We ran GGA-PBEsol on a neutral zirconium-on-hafnium antisite (site 3 of 4) in MgHf2Zr in Pmm2, no. 25 (supercell size: 24 atoms) and found that its mean outward relaxation of the nearest neighbours around the defect is 0.006 Å and its largest host-atom relaxation distance is 0.015 Å.

We ran GGA-PBEsol on a neutral molybdenum vacancy (site 1 of 2) in TiMoN2 in P3m1, no. 156 (supercell size: 32 atoms) and found that its mean outward relaxation of the nearest neighbours around the defect is 0.080 Å and its largest host-atom relaxation distance is 0.254 Å.

We ran GGA-PBEsol on a neutral Si-on-Ge antisite (site 1 of 3) in Ge3Si5 in R3m (32-atom cell) and found that its mean outward relaxation of the nearest neighbours around the defect is -0.033 Å and its largest host-atom relaxation distance is 0.039 Å.

When a neutral Al vacancy (site 2 of 3) in Al2O3 in R-3 (40-atom cell) is calculated with r²SCAN, the mean outward relaxation of the nearest neighbours around the defect is 0.112 Å and the largest host-atom relaxation distance is 0.316 Å.

We ran GGA-PBE on a neutral Cl vacancy in TlCl in Fm-3m (32-atom cell) and found that its mean outward relaxation of the nearest neighbours around the defect is -0.072 Å and its largest host-atom relaxation distance is 0.102 Å.

We ran GGA-PBE on a neutral germanium vacancy in Ge3As4 in P-43m, no. 215 (supercell size: 28 atoms) and found that its mean outward relaxation of the nearest neighbours around the defect is -0.722 Å and its largest host-atom relaxation distance is 0.940 Å.

When a neutral molybdenum vacancy (next to 2 S and 4 Se) in WMoS2Se2 in Pm, no. 6 (supercell size: 24 atoms) is calculated with PBE+D3(BJ), the mean outward relaxation of the nearest neighbours around the defect is -0.025 Å and the largest host-atom relaxation distance is 0.396 Å.

When a neutral carbon-on-silicon antisite in 3C-carborundum (supercell size: 54 atoms) is calculated with GGA-PBE, the mean outward relaxation of the nearest neighbours around the defect is -0.201 Å and the largest host-atom relaxation distance is 0.201 Å.

When a neutral O vacancy (4-fold site) in Zr3SiO8 in P-43m (48-atom cell) is calculated with r²SCAN, the mean outward relaxation of the nearest neighbours around the defect is -0.170 Å and the largest host-atom relaxation distance is 0.170 Å.

We ran PBE+D3(BJ) on a neutral sulfur vacancy (next to 3 Ti) in TiSnS4 in P-3m1, no. 164 (supercell size: 24 atoms) and found that its mean outward relaxation of the nearest neighbours around the defect is 0.272 Å and its largest host-atom relaxation distance is 0.276 Å.

When a neutral germanium-on-silicon antisite in Si2SnGe in P-4m2, no. 115 (supercell size: 32 atoms) is calculated with GGA-PBE, the mean outward relaxation of the nearest neighbours around the defect is 0.043 Å and the largest host-atom relaxation distance is 0.045 Å.

We ran GGA-PBEsol on a neutral O vacancy (site 2 of 3) in Mg6O5S in P2/m (24-atom cell) and found that its mean outward relaxation of the nearest neighbours around the defect is 0.016 Å and its largest host-atom relaxation distance is 0.044 Å.

We ran r²SCAN on a neutral tin vacancy (site 1 of 2) in Ag11CuSn4 in Fmm2, no. 42 (supercell size: 32 atoms) and found that its mean outward relaxation of the nearest neighbours around the defect is -0.054 Å and its largest host-atom relaxation distance is 0.112 Å.

We ran LDA on a neutral cesium vacancy in caesium chloride in Cmmm, no. 65 (32-atom supercell at -3% (110) epitaxial strain) and found that its mean outward relaxation of the nearest neighbours around the defect is -0.027 Å and its largest host-atom relaxation distance is 0.180 Å.

We ran rev-vdW-DF2 on a neutral tungsten vacancy in WMoTe4 in P-6m2, no. 187 (supercell size: 24 atoms) and found that its mean outward relaxation of the nearest neighbours around the defect is -0.079 Å and its largest host-atom relaxation distance is 0.129 Å.

When a neutral carbon-on-nitrogen antisite in Hf2CN in R-3m, no. 166 (supercell size: 28 atoms) is calculated with r²SCAN, the mean outward relaxation of the nearest neighbours around the defect is -0.014 Å and the largest host-atom relaxation distance is 0.017 Å.

We ran r²SCAN on a neutral barium vacancy in barium calcium tungsten oxide in I4/m, no. 87 (supercell size: 30 atoms) and found that its mean outward relaxation of the nearest neighbours around the defect is 0.101 Å and its largest host-atom relaxation distance is 0.322 Å.

We ran PBE+D3(BJ) on a neutral selenium vacancy (site 1 of 3) in InGa3Se3S in P3m1, no. 156 (supercell size: 32 atoms) and found that its mean outward relaxation of the nearest neighbours around the defect is -0.264 Å and its largest host-atom relaxation distance is 0.275 Å.

We ran GGA-PBE on a neutral Se-on-Te antisite in CdZn3SeSTe2 in Cm (32-atom cell) and found that its mean outward relaxation of the nearest neighbours around the defect is -0.130 Å and its largest host-atom relaxation distance is 0.136 Å.

When a neutral aluminum vacancy in RuAl2 in I4/mmm, no. 139 (supercell size: 27 atoms) is calculated with r²SCAN, the mean outward relaxation of the nearest neighbours around the defect is -0.016 Å and the largest host-atom relaxation distance is 0.160 Å.

When a neutral lead vacancy in altaite (lead monotelluride) (supercell size: 32 atoms) is calculated with GGA-PBEsol, the mean outward relaxation of the nearest neighbours around the defect is -0.001 Å and the largest host-atom relaxation distance is 0.031 Å.

We ran GGA-PBE on a neutral titanium vacancy in TiNb2CN2 in I4mm, no. 107 (supercell size: 30 atoms) and found that its mean outward relaxation of the nearest neighbours around the defect is 0.088 Å and its largest host-atom relaxation distance is 0.123 Å.

When a neutral Si vacancy (site 1 of 3) in SiSn in Imm2 (30-atom cell) is calculated with r²SCAN, the mean outward relaxation of the nearest neighbours around the defect is -0.198 Å and the largest host-atom relaxation distance is 0.398 Å.

When a neutral hafnium vacancy in HfTi3N4 in Pmmm, no. 47 (supercell size: 32 atoms) is calculated with GGA-PBEsol, the mean outward relaxation of the nearest neighbours around the defect is 0.017 Å and the largest host-atom relaxation distance is 0.096 Å.

When a neutral Na vacancy (site 2 of 2) in Na5C3N6 in Im-3m (28-atom cell) is calculated with GGA-PBE, the mean outward relaxation of the nearest neighbours around the defect is 0.196 Å and the largest host-atom relaxation distance is 0.196 Å.

When a neutral Cr vacancy in MoCrTe4 in P-6m2 (24-atom cell) is calculated with rev-vdW-DF2, the mean outward relaxation of the nearest neighbours around the defect is 0.019 Å and the largest host-atom relaxation distance is 0.147 Å.

We ran GGA-PBEsol on a neutral Ga-on-Al antisite (site 2 of 2) in Al4GaN5 in R-3m (40-atom cell) and found that its mean outward relaxation of the nearest neighbours around the defect is 0.034 Å and its largest host-atom relaxation distance is 0.035 Å.

We ran GGA-PBEsol on a neutral nitrogen vacancy (site 2 of 2) in phenacite-type trigermanium tetranitride (supercell size: 28 atoms) and found that its mean outward relaxation of the nearest neighbours around the defect is -0.095 Å and its largest host-atom relaxation distance is 0.119 Å.

We ran GGA-PBE on a neutral sulfur vacancy (4-fold site) in covellite copper(II) sulphide (supercell size: 36 atoms) and found that its mean outward relaxation of the nearest neighbours around the defect is 0.357 Å and its largest host-atom relaxation distance is 0.567 Å.

We ran GGA-PBEsol on a neutral aluminum vacancy in GaAlO3 in R3c, no. 161 (supercell size: 40 atoms) and found that its mean outward relaxation of the nearest neighbours around the defect is 0.163 Å and its largest host-atom relaxation distance is 0.259 Å.

We ran GGA-PBE on a neutral oxygen vacancy (next to 2 Sc) in ScPb2NbO6 in Amm2, no. 38 (supercell size: 30 atoms) and found that its mean outward relaxation of the nearest neighbours around the defect is 0.149 Å and its largest host-atom relaxation distance is 0.197 Å.

We ran GGA-PBEsol on a neutral gallium vacancy (site 3 of 3) in AlGa3O6 in Cm, no. 8 (supercell size: 30 atoms) and found that its mean outward relaxation of the nearest neighbours around the defect is 0.093 Å and its largest host-atom relaxation distance is 0.204 Å.